First-principles data

r²SCAN run on BaAc2NpN5 (barium actinium neptunium nitride) [Immm] finished: c-axis hole effective mass = 0.38 m₀, hole eff. mass (b direction) = 1.1 m₀, mh* along a = 1.8 m₀
r²SCAN+U+rVV10 run on Cs2LiMnBr6 [P-3m1] finished: plasma energy ħω_p = 0.94 eV, Fermi-surface rms average of vF = 2.08 ×10⁵ m/s, λ × ρ0 = 118 ×10⁻¹⁶ Ω m², smallest intraband plasma frequency = 0.13 eV, largest principal value of ωp = 1.15 eV, product of bulk resistivity and mean free path (ρ0λ) along the optimal axis = 79.1 ×10⁻¹⁶ Ω m²
r²SCAN run on EuZn2 intermetallic [Imma] finished: enthalpy of formation = -0.3 eV per atom
r²SCAN run on Sr5Ca2Zn intermetallic [Pbam] finished: shortest Ca–Zn bond length = 3.31 angstrom, shortest Sr–Zn bond length = 3.37 angstrom, shortest Sr–Sr distance = 4.07 angstrom
HSE run on BaIn(BO3)F2 [P63/m] finished: calculated direct band gap = 6.03 eV, calculated band gap with SOC = 5.54 eV
r²SCAN run on La3Cu2Si4 (lanthanum copper silicide) [C2/m] finished: ⟨V_Bader⟩(La) = 22.4 Å3, ⟨V_Bader⟩(Cu) = 16.3 Å3, ⟨V_Bader⟩(Si) = 22.0 Å3
r²SCAN run on NiPt6Sn intermetallic [P4/mmm] finished: calculated band gap with SOC = 0.00 eV
r²SCAN run on AgScCr2O8·2H2O [P-1] finished: electron effective mass along a direction 11° from [100] = 2.1 m₀, me* (11° from [011]) = 7.5 m₀, me* (24° from [01−1]) = 13 m₀
r²SCAN+rVV10 run on Li2PbRuCl8 (lithium lead ruthenium chloride) [P-1] finished: average electron effective mass = 5.40 m₀
r²SCAN shifted to the HSE06 gap run on BaNiPaS3 (barium nickel protactinium sulfide) [Cmcm] finished: calculated offset of the absorption onset above the band gap = 0.01 eV, absorption threshold for vertical transitions at α = 10 μm⁻¹ = 0.93 eV, α at 589 nm (direct transitions only) = 35 per μm, η_max of an ideal 0.5 μm thick solar cell (direct transitions only) = 18.5 %
r²SCAN run on Fe4Au intermetallic [I4/m] finished: average Bader charge of Fe = 0.24 e, average Bader charge of Au = -0.97 e
r²SCAN+rVV10 run on C12H8O2N4 [C2/m] finished: electron effective mass along a direction 3° from [100] = 2.9 m₀, electron effective mass along [010] = 5.1 m₀, effective electron mass at 3° to the ab-plane normal = 9.3 m₀
r²SCAN run on V2InC (vanadium indium carbide) [P63/mmc] finished: colour parameter L* = 78, a* = 1, CIELAB b* = 2, CIELAB chroma = 2
r²SCAN run on CaMnRuP2 (calcium manganese ruthenium phosphide) [I-4m2] finished: shear modulus of elasticity = 77.1 GPa, E = 186 GPa, Poisson's ratio (μ) = 0.20, ρ = 5.46 g/cm^3, bulk modulus of elasticity = 102 GPa, elastic anisotropy (universal index) = 0.23
r²SCAN+rVV10 run on C6H11NO2 [P-1] finished: average Bader charge of C = 0.34 e, average Bader charge of H = 0.16 e, average Bader charge of O = -1.28 e, average Bader charge of N = -1.19 e
r²SCAN+rVV10 run on La2FeCo intermetallic [R3m] finished: shear modulus of elasticity = 5.7 GPa, E = 16.3 GPa, Poisson's ratio (μ) = 0.42, ρ = 6.29 g/cm^3, bulk modulus of elasticity = 32.4 GPa, elastic anisotropy (universal index) = 23